Relaxed structures from a DFT study of these cases:
- N on O's site with added H near the interface of amorphous SiO2 on amorphous InGaZnO4
- N on O's site near the interface of amorphous SiO2 on amorphous InGaZnO4

They can include metastable forms and reference structures, such as a clean host or a free molecule. Learned potentials proposed many of the starting structures, and made any amorphous part.

A periodic cell (Ga20HIn20NO149Si35Zn20, charge +6), relaxed in r2SCAN:
246
Lattice="11 0 0 0 11 0 0 0 26.3236" pbc="T T T"
O 4.546 10.28 0.045
O 6.848 4.542 0.144
O 7.416 9.923 0.072
Si 9.073 10.061 0.11
O 6.593 1.904 0.442
Zn 8.917 2.12 0.369
O 4.549 3.786 0.434
Zn 0.343 5.784 0.361
O 1.423 7.495 0.421
Ga 6.116 0.158 0.618
O 2.018 2.393 0.574
O 1.859 10.28 0.625
O 9.475 0.431 0.8
In 5.285 5.815 0.846
O 9.45 6.037 1.004
O 9.732 8.92 1.123
O 6.292 7.649 1.282
Ga 0.582 8.952 1.396
Zn 3.03 3.755 1.677
In 8.296 7.462 1.863
In 1.973 0.933 2.045
O 9.336 3.106 2.007
O 1.187 4.784 1.992
O 6.045 10.771 2.425
Zn 4.891 9.121 2.492
O 3.195 8.01 2.61
O 4.462 5.271 2.691
Ga 10.829 3.737 2.841
Zn 1.797 6.404 2.88
O 0.74 10.386 2.916
O 3.263 2.443 3.129
Zn 8.035 2.393 3.106
O 0.539 7.875 3.061
O 3.415 10.693 3.144
O 0.701 2.154 3.51
O 6.258 2.687 3.605
O 8.294 8.594 3.63
Ga 2.225 9.306 3.554
Zn 7.436 10.315 3.747
Ga 5.676 4.406 3.809
In 4.862 1.075 3.873
O 7.058 5.646 3.935
Zn 4.284 6.859 3.867
O 8.58 0.923 4.348
In 10.612 0.497 4.371
O 10.183 4.448 4.41
O 5.354 8.315 4.41
In 10.137 8.167 4.639
O 2.676 6.102 4.697
Ga 2.282 2.421 4.775
Zn 6.997 7.569 5.075
O 6.153 10.896 5.18
O 2.286 8.973 5.348
In 8.389 4.912 5.352
O 4.932 4.532 5.503
O 3.794 1.714 5.597
O 10.641 9.883 5.673
O 8.704 7.001 5.774
O 1.17 1.123 5.883
Ga 1.977 7.302 5.935
O 1.851 3.802 5.956
Zn 0.202 4.718 6.032
O 0.22 6.829 6.005
Zn 5.026 9.409 6.065
In 7.405 1.18 6.241
Ga 3.28 4.983 6.255
O 7.552 3.279 6.419
H 0.974 1.713 6.626
In 1.544 10.237 6.895
Ga 5.685 3.732 7.047
O 6.362 8.257 7.072
O 3.736 10.262 7.189
Ga 4.059 1.044 7.337
O 9.561 4.934 7.263
O 2.893 6.551 7.302
Ga 9.834 6.829 7.366
O 5.697 1.896 7.523
N 9.649 1.501 7.635
O 3.965 4.159 7.834
O 6.625 5.188 7.83
O 7.543 0.016 7.997
O 10.6 0.819 8.039
Ga 7.563 9.161 8.168
O 9.168 8.281 8.269
Ga 8.085 4.124 8.413
Zn 5.734 6.801 8.377
O 2.641 1.508 8.469
O 9.362 2.427 8.459
O 1.306 9.159 8.607
Ga 2.65 3.334 8.754
O 0.189 6.611 8.788
O 0.848 3.7 8.925
In 2.3 7.287 9.264
Ga 6.716 1.086 9.356
O 4.424 7.691 9.468
O 7.01 2.962 9.639
Zn 10.513 8.434 9.646
O 4.994 0.5 9.742
Zn 0.058 2.115 9.732
Ga 10.795 5.066 9.653
O 8.942 4.964 9.882
O 6.933 8.943 9.9
In 4.959 9.5 10.282
Zn 1.281 9.982 10.423
O 3.455 3.248 10.468
Zn 5.391 3.811 10.493
O 6.086 5.687 10.638
In 3.225 1.144 10.74
O 3.053 5.972 10.725
O 10.114 10.124 10.715
O 7.6 0.565 10.943
O 1.096 0.931 10.884
O 1.056 8.055 10.988
O 3.112 10.045 11.185
Ga 7.874 5.767 11.262
O 9.907 2.33 11.392
O 0.468 5.007 11.368
Ga 4.644 6.616 11.355
In 8.223 9.564 11.431
Zn 2.371 4.436 11.588
O 8.68 7.336 11.748
Ga 10.528 0.61 11.884
In 7.824 2.412 11.872
O 5.681 2.688 12.177
O 4.912 8.31 12.182
In 0.394 6.862 12.544
Zn 10.501 3.84 12.605
O 7.747 4.44 12.557
O 3.316 1.467 12.85
O 4.554 5.651 13.108
In 2.874 9.08 13.063
Si 4.89 1.727 13.312
O 7.501 9.447 13.427
O 9.846 10.84 13.363
O 5.704 0.373 13.489
O 2.326 7.046 13.516
O 2.283 4.42 13.55
O 10.234 5.494 13.64
O 10.425 8.268 13.732
Zn 8.579 7.668 13.75
Ga 5.834 8.719 13.773
O 1.309 10.149 13.778
O 0.057 2.498 13.921
In 6.053 4.302 13.923
O 8.356 1.975 13.997
Si 3.172 5.732 14.025
Si 10.8 9.778 14.193
Zn 7.471 0.245 14.32
In 2.241 2.495 14.408
O 6.678 7.187 14.391
O 4.699 2.777 14.527
O 4.251 9.133 14.683
Si 9.698 2.399 14.879
Si 9.915 5.358 15.232
O 9.377 3.868 15.478
O 3.55 5.703 15.578
O 8.766 6.479 15.579
O 6.586 4.933 15.744
O 10.306 9.861 15.735
Si 7.121 6.419 15.795
O 0.251 5.672 16.049
O 10.006 1.415 16.099
Si 4.188 9.755 16.234
O 1.995 2.1 16.298
O 5.512 10.676 16.254
O 7.94 10.938 16.413
O 2.857 10.601 16.505
Si 9.585 10.966 16.662
O 4.377 3.729 17.109
Si 3.644 5.148 17.132
O 6.698 7.294 17.062
Si 6.574 0.275 17.317
Si 2.498 0.99 17.337
O 4.381 8.557 17.265
O 6.334 1.863 17.44
Si 0.628 5.582 17.625
O 2.142 5.023 17.702
Si 4.983 2.569 18.042
Si 5.371 7.494 17.987
O 3.855 1.405 18.132
O 4.527 6.13 18.06
O 0.555 7.082 18.222
O 9.913 10.765 18.203
O 1.324 0.753 18.404
O 10.566 4.622 18.376
O 6.537 10.54 18.736
Si 10.874 0.735 19.109
O 10.066 2.137 19.149
O 5.899 8.072 19.4
O 5.378 3.177 19.483
Si 10.302 3.651 19.647
O 2.573 8.162 19.576
Si 1.109 7.47 19.685
Si 5.92 9.621 19.93
O 4.374 9.961 20.281
O 3.098 4.142 20.373
O 0.127 8.503 20.445
O 1.254 6.106 20.537
O 0.066 0.141 20.585
O 0.62 3.57 20.567
O 9.069 4.226 20.564
Si 4.659 3.949 20.693
Si 3.287 8.902 20.834
O 5.256 5.443 20.922
Si 1.712 4.643 21.01
Si 0.547 9.799 21.334
O 6.755 9.839 21.28
O 2.142 9.719 21.636
O 3.952 7.728 21.763
O 4.824 3.1 22.063
Si 8.726 4.068 22.132
Si 4.916 6.483 22.106
O 7.438 3.143 22.361
O 1.821 4.706 22.623
O 6.342 7.076 22.566
O 6.035 0.932 22.83
O 10.808 9.783 22.76
Si 6.709 10.467 22.78
Si 6.056 2.525 22.923
O 10.055 3.481 22.852
O 8.434 5.465 23.002
O 8.805 8.1 22.988
O 8.28 10.68 23.173
O 4.25 5.612 23.348
Si 7.756 6.929 23.271
Si 9.393 9.552 23.439
Si 2.831 4.973 23.825
O 5.935 9.533 23.835
Si 10.426 3.418 24.408
O 5.842 2.994 24.479
O 0.559 2.309 24.711
O 2.875 3.562 24.662
O 2.204 6.154 24.792
O 7.459 6.921 24.913
O 2.737 8.97 24.918
O 2.788 0.797 24.986
O 9.7 9.605 25.036
O 8.972 3.127 25.146
O 10.72 4.894 25.089
Si 2.089 2.267 25.258
In 5.98 8.446 25.5
In 8.606 5.233 25.584
Si 2.643 7.484 25.592
Si 2.991 10.364 25.732
Si 5.913 3.232 26.052
O 4.208 7.223 26.051

A periodic cell (Ga20In20NO149Si35Zn20, charge +5), relaxed in HSE06:
245
Lattice="11 0 0 0 11 0 0 0 26.3236" pbc="T T T"
O 6.827 4.521 0.039
Si 9.201 10.06 0.064
O 4.588 10.299 0.105
O 7.524 9.929 0.166
Zn 8.847 2.106 0.34
Zn 0.38 5.804 0.374
O 1.466 7.489 0.449
O 9.679 0.486 0.524
O 6.67 1.873 0.469
O 4.595 3.695 0.556
Ga 6.166 0.123 0.662
O 2.06 2.429 0.652
O 1.932 10.347 0.748
In 5.287 5.765 0.807
O 9.489 6.048 0.948
O 6.461 7.474 1.079
O 9.873 8.999 1.136
Ga 0.739 8.83 1.611
In 8.424 7.554 1.722
Zn 2.975 3.785 1.826
O 9.071 3.237 1.935
O 1.034 4.698 2.017
In 1.813 0.977 2.126
O 5.966 10.837 2.471
O 4.306 5.358 2.634
Zn 4.612 9.41 2.607
Ga 10.661 3.603 2.717
O 2.898 8.376 2.685
Zn 7.794 2.421 2.999
O 0.688 10.249 3.028
O 0.144 7.648 3.095
O 0.359 2.004 3.279
O 3.022 2.525 3.374
O 6.018 2.808 3.446
O 3.34 10.902 3.375
Zn 0.953 5.982 3.462
O 8.08 8.553 3.509
Zn 3.817 6.963 3.642
Ga 5.521 4.523 3.773
O 7.005 5.609 3.795
Zn 7.404 10.347 3.753
Ga 2.186 9.57 3.892
In 4.813 1.221 3.998
O 8.451 1.046 4.22
O 10.316 4.58 4.327
In 10.508 0.474 4.414
O 5.109 8.264 4.356
In 9.896 8.24 4.632
Zn 6.824 7.437 4.704
O 2.431 6.181 4.801
Ga 2.278 2.312 5.088
In 8.405 4.894 5.152
O 6.121 10.945 5.198
O 4.868 4.707 5.49
O 1.207 0.91 5.631
O 1.91 9.11 5.615
O 9.796 9.988 5.588
O 8.515 6.927 5.685
O 3.919 1.833 5.825
Zn 5.088 9.385 6.008
O 7.469 3.317 6.096
O 1.818 3.81 6.126
Zn 0.134 4.656 6.143
O 0.055 6.846 6.056
Ga 1.787 7.392 6.102
In 7.494 1.194 6.164
Ga 3.22 5.07 6.285
Ga 5.704 3.781 6.925
O 6.308 8.257 7.084
In 1.829 10.641 7.143
O 3.919 10.292 7.237
O 9.5 4.942 7.295
Ga 9.622 6.817 7.27
O 2.795 6.596 7.371
Ga 4.326 1.047 7.519
N 9.718 1.575 7.558
O 5.896 2.005 7.57
O 3.983 4.179 7.804
O 7.605 0.061 7.945
O 6.622 5.147 7.862
O 10.657 0.918 7.985
Ga 7.507 9.219 8.078
O 9.071 8.276 8.169
Zn 5.727 6.819 8.326
O 2.679 1.46 8.42
O 9.369 2.473 8.366
Ga 8.09 4.202 8.508
Ga 2.625 3.32 8.629
O 1.382 9.307 8.666
O 0.21 6.796 8.916
O 0.865 3.795 8.966
Zn 10.556 8.743 9.237
Ga 6.822 1.122 9.324
In 2.33 7.316 9.361
O 4.441 7.703 9.489
O 5.042 0.565 9.598
Zn 0.061 2.196 9.705
O 7.115 2.99 9.701
Ga 10.837 5.203 9.684
O 6.936 9.024 9.844
O 8.987 5.048 9.927
In 4.978 9.544 10.215
O 3.439 3.239 10.367
Zn 5.394 3.814 10.437
O 6.111 5.672 10.649
Zn 1.357 9.97 10.563
O 3.121 5.934 10.731
O 10.146 10.036 10.675
O 1.097 0.946 10.84
In 3.265 1.204 10.751
O 7.689 0.557 10.91
O 3.259 10.186 11.203
Ga 7.87 5.777 11.3
O 1.509 8.153 11.286
O 9.905 2.36 11.36
O 0.501 5.068 11.402
Ga 4.687 6.614 11.361
In 8.233 9.512 11.394
Zn 2.406 4.411 11.568
Ga 10.487 0.612 11.758
O 8.569 7.366 11.805
In 7.813 2.403 11.859
O 5.675 2.635 12.059
O 4.942 8.304 12.159
Zn 10.462 3.889 12.585
O 7.779 4.423 12.575
In 0.522 6.867 12.61
O 3.334 1.587 12.864
In 2.893 8.99 12.979
O 4.627 5.64 13.132
Si 4.932 1.774 13.284
O 9.944 10.869 13.29
O 5.688 0.386 13.448
O 7.517 9.483 13.398
O 2.365 4.361 13.536
O 2.39 6.978 13.632
O 10.274 5.531 13.667
O 10.474 8.303 13.666
Ga 5.863 8.721 13.744
Zn 8.627 7.718 13.778
O 1.403 10.131 13.777
O 0.031 2.553 13.918
O 8.358 1.955 13.978
In 6.15 4.341 13.974
Si 3.248 5.66 14.047
Si 10.875 9.809 14.128
Zn 7.418 0.255 14.326
In 2.143 2.448 14.373
O 4.91 2.799 14.513
O 6.737 7.246 14.451
O 4.281 9.126 14.64
Si 9.674 2.41 14.864
Si 9.94 5.359 15.249
O 9.341 3.882 15.446
O 3.625 5.593 15.593
O 8.832 6.513 15.61
O 10.34 9.892 15.658
O 6.658 4.984 15.785
Si 7.189 6.466 15.837
O 10.006 1.431 16.08
O 0.277 5.59 16.083
Si 4.233 9.712 16.195
O 5.561 10.632 16.246
O 2.1 2.059 16.268
O 7.974 10.914 16.41
O 2.911 10.558 16.494
Si 9.619 10.961 16.619
O 6.77 7.308 17.121
O 4.452 3.68 17.161
Si 3.703 5.087 17.151
O 4.427 8.509 17.22
Si 6.612 0.221 17.327
Si 2.564 0.943 17.316
O 6.383 1.804 17.48
O 2.196 4.965 17.707
Si 0.677 5.51 17.652
O 4.572 6.101 18.049
Si 5.402 7.47 17.989
O 3.904 1.349 18.135
Si 5.035 2.508 18.084
O 9.98 10.717 18.145
O 0.599 7.01 18.243
O 1.381 0.709 18.368
O 10.622 4.55 18.407
O 6.57 10.474 18.736
Si 10.938 0.66 19.076
O 10.141 2.061 19.131
O 5.892 8.038 19.415
O 5.413 3.092 19.534
O 2.606 8.121 19.581
Si 10.341 3.564 19.663
Si 1.16 7.398 19.703
Si 5.937 9.582 19.942
O 4.394 9.931 20.283
O 3.113 4.008 20.402
O 0.12 0.042 20.536
O 9.069 4.07 20.548
O 1.338 6.027 20.528
O 0.173 8.409 20.479
O 0.636 3.514 20.61
Si 4.676 3.868 20.732
Si 3.321 8.859 20.839
O 5.227 5.38 20.921
Si 1.75 4.565 21.041
Si 0.585 9.728 21.338
O 6.769 9.794 21.287
O 2.176 9.666 21.642
O 3.986 7.69 21.759
O 4.864 3.044 22.104
Si 8.759 3.985 22.131
Si 4.941 6.438 22.103
O 7.467 3.082 22.44
O 6.38 7.021 22.505
O 1.871 4.67 22.645
O 6.067 0.864 22.83
O 8.832 8.063 22.835
O 10.841 9.751 22.755
Si 6.759 10.413 22.791
O 10.099 3.435 22.856
O 8.49 5.433 22.862
Si 6.08 2.452 22.971
O 8.334 10.638 23.137
Si 7.817 6.875 23.17
O 4.285 5.594 23.36
Si 9.414 9.474 23.394
Si 2.848 5.013 23.858
O 6.032 9.476 23.871
Si 10.476 3.437 24.417
O 5.803 2.854 24.529
O 2.229 6.256 24.732
O 0.623 2.351 24.75
O 2.895 3.646 24.76
O 7.562 6.872 24.801
O 2.751 9.041 25.007
O 9.646 9.413 24.992
O 2.84 0.854 25.071
O 9.019 3.161 25.137
O 10.764 4.917 25.065
Si 2.134 2.319 25.342
In 6.104 8.378 25.513
In 8.633 5.222 25.591
Si 2.667 7.532 25.622
Si 3.024 10.422 25.836
Si 5.918 3.177 26.087
O 4.222 7.23 26.077

A periodic cell (Ga20In20NO149Si35Zn20, charge +1), relaxed in HSE06:
245
Lattice="11 0 0 0 11 0 0 0 26.3236" pbc="T T T"
O 6.837 4.563 0.098
Si 9.252 10.095 0.073
O 4.613 10.37 0.095
O 7.561 10.007 0.194
O 9.735 0.568 0.318
O 6.655 1.918 0.407
Zn 8.811 2.153 0.454
O 4.564 3.806 0.527
Zn 0.439 5.843 0.5
O 1.535 7.524 0.565
Ga 6.172 0.181 0.681
O 2.044 2.526 0.713
In 5.358 5.835 0.948
O 1.979 10.458 0.853
O 9.559 6.095 1.017
O 6.689 7.436 1.058
O 9.953 9.105 1.173
Zn 2.982 3.9 1.93
In 8.622 7.614 1.916
Ga 0.851 8.835 1.896
O 9.055 3.324 1.98
O 1.025 4.785 2.133
In 1.753 1.067 2.212
O 5.933 10.886 2.462
O 4.285 5.465 2.691
Zn 4.494 9.507 2.709
Ga 10.627 3.696 2.802
O 2.604 8.552 2.887
O 5.867 2.969 3.079
O 10.863 7.626 3.131
Zn 7.742 2.681 3.18
O 0.602 10.341 3.208
O 3.388 0.014 3.401
O 0.351 2.118 3.397
O 3.025 2.564 3.388
O 8.055 8.674 3.589
Zn 0.703 5.99 3.733
Zn 3.623 7.049 3.665
Zn 7.432 10.477 3.695
O 7.01 5.771 3.826
In 4.918 1.343 3.944
Ga 5.58 4.614 3.857
O 8.475 1.11 4.036
O 5.04 8.326 4.248
Ga 2.121 9.934 4.185
O 10.287 4.652 4.412
In 10.472 0.804 4.76
Zn 6.794 7.521 4.788
In 9.825 8.394 4.778
O 2.296 6.231 4.857
Ga 2.4 2.277 5.121
O 6.184 0.049 5.175
In 8.399 5.054 5.345
O 7.072 3.449 5.405
O 1.513 0.676 5.478
O 4.718 4.82 5.476
O 9.668 10.184 5.713
O 4.089 1.916 5.838
O 8.54 7.062 5.793
O 2.381 9.159 5.792
Zn 5.077 9.458 5.882
In 7.64 1.352 6.103
O 1.72 3.7 6.076
O 0.074 7.503 6.222
Ga 1.858 7.483 6.212
Zn 10.784 3.737 6.331
Ga 3.051 5.013 6.291
N 9.514 2.254 6.607
Ga 5.652 3.762 6.76
O 6.186 8.097 6.915
O 9.498 5.036 7.3
In 1.981 10.645 7.339
O 2.746 6.475 7.412
O 4.239 10.32 7.384
O 6.133 2.074 7.477
Ga 9.875 6.905 7.508
Ga 4.522 1.14 7.579
O 6.72 4.969 7.749
Zn 9.682 10.278 7.673
O 3.95 4.088 7.775
O 7.701 10.915 7.887
Ga 7.34 9.021 8
O 9.248 2.411 8.093
Zn 5.683 6.566 8.202
O 9.061 8.427 8.19
O 0.208 0.105 8.303
O 2.786 1.435 8.336
Ga 8.186 4.001 8.53
Ga 2.614 3.246 8.676
O 2.146 9.153 8.79
O 0.81 3.554 8.908
O 0.221 6.565 8.877
Zn 10.903 1.775 9.243
Ga 6.918 1.023 9.298
In 2.245 7.165 9.412
O 4.495 7.461 9.411
O 5.076 0.707 9.467
In 4.562 9.543 9.476
Ga 10.845 4.979 9.65
O 6.646 9.057 9.688
O 7.111 2.897 9.771
O 8.999 4.908 9.957
Zn 0.797 9.748 10.095
O 3.418 3.123 10.408
Zn 5.371 3.645 10.45
O 6.095 5.503 10.613
O 1.061 0.823 10.8
In 3.132 1.061 10.77
O 3.11 5.86 10.78
O 10.003 10.078 10.756
O 7.626 0.489 10.929
In 8.105 9.393 11.134
O 3.488 10.123 11.138
Ga 4.729 6.597 11.212
O 9.892 2.295 11.326
Ga 7.845 5.652 11.265
O 1.435 8.141 11.266
O 0.539 4.978 11.37
Zn 2.425 4.324 11.604
O 8.427 7.298 11.711
Ga 10.494 0.565 11.768
In 7.842 2.369 11.812
O 5.697 2.622 12.199
O 4.873 8.128 12.202
Zn 10.518 3.77 12.516
O 7.783 4.368 12.6
In 0.521 6.818 12.563
In 2.89 8.938 12.763
O 3.328 1.466 12.884
O 4.628 5.542 13.143
O 7.497 9.434 13.225
Si 4.91 1.68 13.336
O 10.075 10.904 13.412
O 5.718 0.341 13.55
O 2.363 4.313 13.571
O 10.307 5.439 13.63
O 2.375 6.924 13.607
Zn 8.584 7.734 13.64
O 10.433 8.246 13.643
Ga 5.835 8.694 13.649
O 0.105 2.513 13.935
In 6.087 4.228 13.912
O 1.48 9.93 13.874
O 8.408 1.909 13.972
Si 3.253 5.634 14.026
Zn 7.565 0.175 14.086
Si 10.926 9.721 14.147
In 2.235 2.416 14.409
O 6.794 7.305 14.482
O 4.768 2.715 14.567
O 4.294 9.111 14.608
Si 9.74 2.33 14.845
Si 9.958 5.277 15.203
O 9.395 3.794 15.457
O 3.6 5.592 15.601
O 8.854 6.404 15.608
O 6.624 4.952 15.697
O 10.371 9.78 15.694
Si 7.216 6.41 15.786
O 10.048 1.352 16.079
O 0.287 5.522 16.074
Si 4.267 9.662 16.143
O 2.082 1.98 16.307
O 5.562 10.617 16.278
O 2.948 10.488 16.537
O 8.011 10.847 16.451
Si 9.652 10.883 16.61
Si 3.714 5.083 17.137
O 6.825 7.182 17.14
O 4.455 3.669 17.168
O 4.492 8.455 17.175
Si 6.643 0.2 17.305
Si 2.6 0.875 17.33
O 6.41 1.79 17.475
Si 0.685 5.468 17.632
O 2.214 4.958 17.731
Si 5.453 7.427 17.961
O 3.932 1.329 18.144
Si 5.055 2.488 18.064
O 4.583 6.078 18.068
O 10.034 10.664 18.147
O 0.571 6.97 18.232
O 1.459 0.616 18.435
O 10.666 4.505 18.437
O 6.589 10.493 18.751
Si 10.99 0.591 19.077
O 10.235 2.012 19.136
O 5.928 8.036 19.388
O 5.418 3.079 19.523
O 2.584 8.102 19.542
Si 10.401 3.509 19.683
Si 1.147 7.367 19.678
Si 5.941 9.58 19.922
O 4.382 9.899 20.239
O 3.135 4.004 20.472
O 1.347 6.01 20.515
O 0.168 8.368 20.482
O 9.103 3.961 20.552
O 0.117 10.991 20.559
O 0.669 3.499 20.671
Si 4.707 3.841 20.742
Si 3.321 8.821 20.796
O 5.276 5.345 20.936
Si 1.769 4.575 21.09
O 6.72 9.826 21.298
Si 0.59 9.677 21.354
O 2.186 9.614 21.628
O 3.993 7.647 21.701
O 4.914 2.99 22.092
Si 8.788 3.961 22.138
Si 4.964 6.421 22.099
O 7.509 3.045 22.468
O 6.388 7.037 22.485
O 1.873 4.769 22.685
O 8.491 5.453 22.704
O 8.841 8.054 22.793
O 10.872 9.693 22.783
Si 6.79 10.405 22.82
O 10.116 3.479 22.924
O 6.104 0.858 22.956
Si 6.112 2.457 23.023
Si 7.834 6.855 23.135
O 8.383 10.626 23.083
O 4.303 5.597 23.355
Si 9.424 9.441 23.405
Si 2.86 5.075 23.911
O 6.128 9.424 23.897
O 5.801 2.97 24.529
Si 10.479 3.504 24.498
O 0.625 2.408 24.797
O 2.882 3.693 24.773
O 2.317 6.338 24.794
O 7.61 6.822 24.755
O 9.591 9.348 25.001
O 2.833 0.924 25.128
O 10.802 4.979 25.128
O 2.744 9.105 25.108
O 9.03 3.234 25.219
Si 2.125 2.386 25.416
In 6.251 8.394 25.593
In 8.655 5.274 25.736
Si 2.722 7.598 25.741
Si 3.032 10.502 25.923
Si 5.897 3.254 26.112
O 4.286 7.323 26.197

A periodic cell (Ga20In20O150Si35Zn20), relaxed in r2SCAN:
245
Lattice="11 0 0 0 11 0 0 0 26.3236" pbc="T T T"
O 6.884 4.529 0.014
O 4.752 10.295 0.109
O 7.608 9.955 0.208
Si 9.299 10.047 0.165
O 6.745 1.885 0.419
O 9.754 0.523 0.473
O 1.536 7.461 0.524
Zn 8.862 2.141 0.644
O 4.648 3.716 0.581
Zn 0.453 5.757 0.59
O 2.162 2.51 0.74
Ga 6.292 0.159 0.768
O 2.099 10.435 0.841
In 5.396 5.789 0.906
O 9.556 6.027 1.003
O 6.605 7.479 1.181
O 9.975 9.014 1.247
Ga 0.886 8.662 1.94
Zn 3.04 3.866 1.98
In 8.592 7.515 1.968
In 1.966 1.002 2.216
O 9.092 3.253 2.205
O 1.091 4.709 2.193
O 6.13 10.828 2.548
O 4.341 5.383 2.683
Zn 4.739 9.366 2.71
O 2.705 8.419 2.841
Ga 10.751 3.559 2.886
O 10.943 7.441 3.144
O 6.053 2.864 3.237
O 0.738 10.158 3.225
O 0.469 1.941 3.315
O 3.584 10.903 3.324
O 3.169 2.531 3.455
Zn 7.917 2.555 3.538
Zn 3.735 6.981 3.663
O 8.14 8.568 3.708
Ga 5.639 4.559 3.788
O 7.101 5.682 3.906
Zn 0.814 5.862 3.86
Zn 7.507 10.355 3.893
In 5.084 1.213 4.065
Ga 2.335 9.802 4.13
O 8.639 0.922 4.331
O 5.127 8.242 4.305
In 10.697 0.505 4.633
O 10.518 4.415 4.592
In 9.952 8.281 4.811
O 2.486 6.086 4.893
Zn 6.853 7.43 4.926
Ga 2.591 2.236 5.186
In 8.573 4.975 5.318
O 1.784 0.566 5.359
O 6.287 10.918 5.353
O 4.879 4.626 5.486
O 7.496 3.201 5.623
O 2.583 9.046 5.771
O 8.639 6.962 5.884
O 10.1 9.97 5.939
O 4.245 1.837 5.956
Zn 5.077 9.382 5.99
O 0.185 7.122 6.108
Ga 1.951 7.399 6.183
In 7.97 1.188 6.408
O 1.992 3.579 6.367
Ga 3.285 5.014 6.365
O 10.424 1.704 6.5
Zn 0.003 3.696 6.585
Ga 5.853 3.645 6.751
O 6.255 8.037 6.935
In 2.097 10.664 7.237
O 9.546 4.832 7.346
O 2.859 6.47 7.455
Ga 9.912 6.769 7.462
O 0.032 0.903 7.606
O 6.246 2.001 7.58
O 4.247 10.245 7.566
Ga 4.658 1.056 7.722
O 6.713 5.003 7.749
Ga 7.467 8.998 7.938
O 4.137 4.061 7.955
Zn 10.208 9.911 7.98
O 7.847 10.822 8.019
O 9.122 8.261 8.258
O 2.855 1.389 8.389
Zn 5.71 6.7 8.379
O 1.204 9.253 8.433
O 8.728 2.278 8.518
Ga 2.524 3.229 8.472
Ga 8.083 4.04 8.613
O 0.7 3.618 8.76
O 0.225 6.534 8.851
Zn 10.593 2.027 9.2
Ga 7.164 1.273 9.334
In 2.15 7.317 9.342
O 4.298 7.714 9.405
O 5.31 0.712 9.622
Ga 10.771 4.995 9.664
O 6.755 8.834 9.669
Zn 5.079 4.045 9.837
In 4.806 9.674 9.766
O 6.806 3.176 9.933
O 8.917 5.022 9.967
O 9.98 10.196 10.19
O 3.253 3.222 10.322
Zn 0.97 9.923 10.302
O 6.043 5.887 10.449
O 0.793 0.98 10.556
In 2.933 1.207 10.711
O 3.084 5.939 10.68
O 3.033 10.174 10.848
In 8.335 9.207 10.912
O 7.945 0.719 11.077
Ga 7.765 5.828 11.219
Ga 4.601 6.784 11.239
O 1.309 8.203 11.21
O 9.816 2.618 11.314
Ga 10.037 0.733 11.367
O 0.497 5.047 11.355
Zn 2.376 4.431 11.538
O 8.793 7.266 11.716
In 7.747 2.796 11.812
O 4.729 8.447 12.085
O 5.681 2.617 12.427
In 0.206 6.918 12.424
Zn 10.65 3.816 12.609
O 7.514 4.707 12.654
O 3.26 1.37 12.829
In 2.709 9.008 12.757
O 7.452 9.436 12.85
O 9.855 10.91 13.012
O 4.452 5.731 13.091
Zn 7.727 0.289 13.283
O 5.66 0.183 13.438
Si 4.825 1.573 13.365
O 2.288 4.333 13.515
O 2.136 7 13.538
Ga 5.695 9.151 13.548
O 10.248 5.483 13.641
Zn 8.444 7.876 13.643
O 10.328 8.381 13.64
O 1.312 10.194 13.688
O 8.317 2.029 13.898
In 5.784 4.245 13.874
Si 3.051 5.742 13.967
Si 10.764 9.918 13.96
O 0.007 2.574 14.064
In 2.206 2.415 14.416
O 6.58 7.685 14.451
O 4.059 9.241 14.557
O 4.535 2.537 14.652
Si 9.566 2.475 14.872
Si 9.753 5.407 15.174
O 9.146 3.943 15.431
O 8.61 6.561 15.418
O 3.407 5.661 15.544
O 10.23 10.101 15.489
O 6.321 5.189 15.551
Si 6.956 6.634 15.645
O 0.008 5.658 16.149
Si 4.081 9.745 16.113
O 9.757 1.556 16.174
O 5.417 10.645 16.243
O 1.901 2.084 16.34
O 2.784 10.602 16.534
Si 9.506 0.019 16.589
O 7.904 10.793 16.575
O 4.367 3.755 17.105
Si 3.563 5.14 17.08
O 6.634 7.297 17.079
O 4.263 8.516 17.133
Si 6.51 0.233 17.267
Si 2.483 0.992 17.35
O 6.315 1.844 17.359
O 2.06 4.952 17.662
Si 0.535 5.493 17.659
Si 5.261 7.511 17.913
Si 4.992 2.567 17.985
O 4.403 6.15 18.025
O 3.856 1.424 18.107
O 10.068 10.702 18.061
O 0.509 6.978 18.313
O 1.414 0.763 18.533
O 10.562 4.503 18.494
O 6.388 10.604 18.756
Si 10.919 0.616 19.094
O 10.096 2.004 19.236
O 5.757 8.107 19.34
O 5.427 3.145 19.436
O 2.557 8.102 19.616
Si 10.338 3.509 19.752
Si 1.132 7.337 19.75
Si 5.837 9.636 19.922
O 4.302 9.965 20.336
O 3.128 3.92 20.422
O 1.374 5.958 20.54
O 0.033 10.923 20.539
O 0.139 8.299 20.586
O 0.656 3.452 20.675
Si 4.712 3.852 20.689
O 9.11 4.031 20.691
O 5.198 5.387 20.873
Si 3.284 8.838 20.875
Si 1.786 4.505 21.084
O 6.704 9.791 21.265
Si 0.535 9.658 21.393
O 2.128 9.614 21.693
O 4.009 7.681 21.767
O 4.984 3.012 22.038
Si 4.976 6.424 22.095
Si 8.824 3.928 22.283
O 6.45 6.958 22.43
O 7.555 2.98 22.551
O 1.935 4.668 22.677
O 10.829 9.727 22.821
Si 6.744 10.348 22.808
O 6.061 0.813 22.899
O 8.867 8.005 22.882
Si 6.114 2.41 23.02
O 10.164 3.408 23.017
O 8.511 5.381 22.986
O 8.327 10.57 23.135
Si 7.82 6.842 23.238
O 4.354 5.568 23.349
Si 9.408 9.424 23.479
Si 2.901 5.056 23.902
O 6.068 9.344 23.853
O 5.778 2.878 24.534
Si 10.571 3.413 24.591
O 2.322 6.357 24.695
O 0.747 2.331 24.827
O 2.961 3.703 24.808
O 7.54 6.866 24.845
O 2.825 9.088 25.102
O 9.658 9.36 25.062
O 3.004 0.918 25.151
O 10.906 4.908 25.174
O 9.143 3.138 25.348
Si 2.253 2.363 25.448
In 8.71 5.242 25.662
Si 2.73 7.565 25.707
In 6.173 8.447 25.663
Si 3.153 10.471 25.931
Si 5.958 3.191 26.11
O 4.284 7.251 26.166
